Calculated properties

rev-vdW-DF2 run on Nb5GaSn2 (100) in C2/c, 10.6 Å slab (remark: doubtful: it includes the strain energy of another functional's geometry) finished: surface energy σ = 2.0 J m⁻²
SCAN+rVV10 run on Cs2BaCd2O4 (010) in C2/m, 5.9 Å slab (remark: doubtful: it includes the strain energy of another functional's geometry) finished: surface energy σ = 0.6 J m⁻²
DFT (r2SCAN) run on Au12Ge in Im-3, (001) surface, 7.7 Å film finished: surface energy σ = 0.8 J m⁻²
MACE-MPA-0 (machine-learned potential) run on TiVInC (11-20) in P63mc, 6.1 Å slab finished: surface energy σ = 2.0 J m⁻²